Simulation summary

[ωB97X-D3(BJ)] the gas-phase reaction Al(CH3CH(CH3)O)(CH3)2 + Si(OH)3(Si(OH)3) → Al(CH3CH(CH3)O)(Si(OH)3)(CH3) + Si(OH)3(CH3), second reactant: a molecular model of an oxygen vacancy, which is an Si-Si bond; surface modeled: silica (remark: another of the model's groups binds in the highest saddle, which may lie too low): ΔSTS (298 K, 1 bar, singlet, step 1 of 2, vs. separated reactants) = -263.8 J/(mol K), zero-point vibrational energy (ZPVE) of the transition state relative to the separated reactants for singlet step 1 of 2 = 13.6 kJ mol⁻¹
[ωB97X-D3(BJ)] the gas-phase addition MoO2(acac)2 + BCl3 → MoO(BCl2O)(acac)2Cl, acac: acetylacetonate: ΔSTS (298 K, 1 bar, singlet, step 2 of 2, vs. separated reactants) = -194.8 J/(mol K), zero-point vibrational energy (ZPVE) of the transition state relative to the separated reactants for singlet step 2 of 2 = 4.5 kJ mol⁻¹
[ωB97X-D3(BJ)] the gas-phase ligand exchange Sc(Me-amd)Cp2 + SiH2Cl2 → ScCp2Cl + SiH2ClN(C(CH3)(NCH3))(CH3), Me-amd: N,N'-dimethylacetamidinate: ΔSTS (298 K, 1 bar, singlet, step 1 of 2, vs. separated reactants) = -242.0 J/(mol K), zero-point vibrational energy (ZPVE) of the transition state relative to the separated reactants for singlet step 1 of 2 = 17.2 kJ mol⁻¹
[ωB97X-D3(BJ)] homogeneous gas reaction in which Ru(CH3)2Cl2 and Al(CH3)3 swap ligands to yield Ru(CH3)3Cl and Al(CH3)2Cl: transition-state entropy at 298 K and 1 bar relative to the separated reactants, triplet path, step 2 of 2 = -209.9 J/(mol K), ZPVE correction to ΔH‡ (triplet path, step 2 of 2, separated-reactant reference) = 10.9 kJ mol⁻¹
[ωB97X-D3(BJ)] homogeneous gas reaction in which Ti(CH3)Cl3 and Al(C2H5)3 swap ligands to yield Ti(C2H5)Cl3 and Al(C2H5)2(CH3): ΔSTS (298 K, 1 bar, singlet, step 2 of 2, vs. separated reactants) = -198.5 J/(mol K), zero-point vibrational energy (ZPVE) of the transition state relative to the separated reactants for singlet step 2 of 2 = 7.7 kJ mol⁻¹
[ωB97X-D3(BJ)] the gas-phase ligand exchange PtF6 + SiCl4 → PtClF5 + SiCl3F: transition-state entropy at 298 K and 1 bar relative to the separated reactants, triplet path, step 2 of 2 = -118.6 J/(mol K), ZPVE correction to ΔH‡ (triplet path, step 2 of 2, separated-reactant reference) = -1.6 kJ mol⁻¹
[ωB97X-D3(BJ)] gas-phase ligand exchange NiCp(NO) + AlH3 → NiH(NO) + AlH2Cp (remark: spin-contaminated): ΔSTS (298 K, 1 bar, singlet, step 1 of 2, vs. separated reactants) = -131.0 J/(mol K), zero-point vibrational energy (ZPVE) of the transition state relative to the separated reactants for singlet step 1 of 2 = 5.4 kJ mol⁻¹
[ωB97X-D3(BJ)] homogeneous gas reaction in which Nb(CH3)3Cl2 and Zn(C2H5)2 swap ligands to yield Nb(C2H5)(CH3)3Cl and Zn(C2H5)Cl: transition-state entropy at 298 K and 1 bar relative to the separated reactants, singlet path = -213.3 J/(mol K), zero-point energy contribution to the TS enthalpy on the singlet path relative to isolated reactants = 7.1 kJ mol⁻¹
[ωB97X-D3(BJ)] gas-phase reaction Si(OCH3)3(CH2CH2CH3) + cyclo[NHSiH2NHSiH2] → Si(OCH3)2(CH2CH2CH3)(NHSiH2NHSiH2OCH3), second reactant: a molecular model of a silazane ring of two Si; surface modeled: silicon nitride (remark: a structure keeps a stray imaginary mode): ΔSTS (298 K, 1 bar, singlet, step 2 of 2, vs. separated reactants) = -238.1 J/(mol K), zero-point vibrational energy (ZPVE) of the transition state relative to the separated reactants for singlet step 2 of 2 = 15.3 kJ mol⁻¹
[ωB97X-D3(BJ) (ωB97X-V for some structures)] the gas-phase ligand exchange Co(CH2CHCH2)(CO)3 + SiCl4 → CoCl(CO)3 + SiCl3CH2CHCH2: ΔSTS (298 K, 1 bar, singlet, step 2 of 2, vs. separated reactants) = -163.3 J/(mol K), zero-point vibrational energy (ZPVE) of the transition state relative to the separated reactants for singlet step 2 of 2 = -3.8 kJ mol⁻¹